formula	symmetry	case	theory	result
InGaAsSb	Pmm2, No. 25	ε_[100] = -1.5%, uniaxial	MACE-MPA-0+D3(BJ) (machine-learned potential)	E_strained − E_unstrained 0.986 meV per atom; uniaxial stress (tension positive) -0.749 GPa
α-oxygen	-	P = 1.5 GPa	r2SCAN+D3(BJ)	mean atomic volume 14.1 Å^3/atom
BeCdSSe	R3m	-	HLE16	reciprocal of the direction-averaged inverse hole effective mass 0.578 m0
delafossite PdCoO2	R-3m	-1.2% biaxial strain in the (0001) plane	vdW-DF2	lowest optical phonon frequency at Γ (imaginary shown as negative) 146.7 cm^-1